Simulation summary

According to MACE-MPA-0+D3(BJ) (machine-learned potential), a neutral Zn_Mg center (site 2 of 2) in ordered Mg0.75Zn0.25O (C2/c, monoclinic) (32-atom supercell, referenced to the pure elements) has an E_form of 2.99 eV.